Calculated properties

Task: estimate the DFT (r2SCAN) result for an In atom (bonded to 4 O; to 5 O without the defect; 2.32 Å from the defect) at an O vacancy (charge 0; the missing O was bonded to 4 In; nearest metals In at 1.8 Å, In at 1.9 Å, In at 2.3 Å, In at 2.8 Å and Zn at 3.8 Å) in amorphous In-Ga-Zn oxide (In:Ga:Zn = 3:1:1) (remark: such values missed their lab check, which had only other elements; a learned potential made the glass; the structure isn't a minimum in HSE06; includes a lasting rearrangement of the glass).
Answer: ¹¹⁵In nuclear quadrupole coupling constant (C_Q) -296 MHz and η (EFG) 0.09

Task: estimate the DFT (r2SCAN) result for an In atom (bonded to 6 O at 2.12 to 2.37 Å) (the lower in coupling of 2 such) in amorphous In-Zn-O with In:Zn = 5:1 (quenched, defect-free, sample ID 4) (remark: such values missed their lab check, which had only other elements; a learned potential made the glass).
Answer: ¹¹⁵In nuclear quadrupole coupling constant (C_Q) -182 MHz and η (EFG) 0.85

Task: estimate the HSE06 on r2SCAN geometries result for an In atom (bonded to 6 O; 3.96 Å from the defect) at interstitial H (charge +1; as a hydroxyl; nearest metals In at 2.6 Å, In at 2.7 Å, In at 3.1 Å, In at 3.3 Å and In at 3.4 Å) in amorphous In2O3 (remark: such values missed their lab check, which had only other elements; a learned potential made the glass; includes a lasting rearrangement of the glass).
Answer: ¹¹⁵In nuclear quadrupole coupling constant (C_Q) -195 MHz

Q: What does HSE06 on r2SCAN geometries give for an In atom (bonded to 5 O at 2.07 to 2.25 Å) in amorphous In-Ga-O with In:Ga = 3:1 (quenched, defect-free, sample ID 7) (remark: such values missed their lab check, which had only other elements; a learned potential made the glass; the sign means little, as η is near 1)?
A: The ¹¹⁵In nuclear quadrupole coupling constant (C_Q) is 202 MHz.

Task: estimate the HSE06 on r2SCAN geometries result for an In atom (bonded to 5 O; to 6 O without the defect; 2.20 Å from the defect) at an O vacancy (charge 0; the missing O was bonded to 3 In and 1 Zn; nearest metals In at 1.7 Å, In at 2.2 Å, Zn at 2.3 Å, In at 2.7 Å and Zn at 3.4 Å) in amorphous In-Zn-O with In:Zn = 2:1 (remark: such values missed their lab check, which had only other elements; a learned potential made the glass; it may ionize in a larger cell).
Answer: ¹¹⁵In nuclear quadrupole coupling constant (C_Q) 178 MHz

Task: estimate the HSE06 on r2SCAN geometries result for an In atom (bonded to 5 O; to 6 O without the defect; 3.26 Å from the defect) at interstitial H (charge +1; as a hydroxyl; nearest metals Zn at 2.3 Å, In at 2.7 Å, Zn at 2.8 Å, In at 2.9 Å and Zn at 3.0 Å) in amorphous In-Zn-O with In:Zn = 1:2 (remark: such values missed their lab check, which had only other elements; a learned potential made the glass; includes a lasting rearrangement of the glass).
Answer: ¹¹⁵In nuclear quadrupole coupling constant (C_Q) 188 MHz

Q: What does DFT (r2SCAN) give for an In atom (bonded to 5 O at 2.07 to 2.32 Å) in amorphous In-Ga-O with In:Ga = 2:1 (quenched, defect-free, sample ID 5) (remark: such values missed their lab check, which had only other elements; a learned potential made the glass)?
A: The ¹¹⁵In nuclear quadrupole coupling constant (C_Q) is 143 MHz and the η (EFG) is 0.88.

Task: estimate the DFT (r2SCAN) result for an In atom (bonded to 5 O at 2.11 to 2.21 Å) in amorphous In-Ga-Zn oxide (In:Ga:Zn = 3:2:1) (defect-free, quenched sample 6) (remark: such values missed their lab check, which had only other elements; a learned potential made the glass; the sign means little, as η is near 1).
Answer: ¹¹⁵In nuclear quadrupole coupling constant (C_Q) -145 MHz and η (EFG) 0.95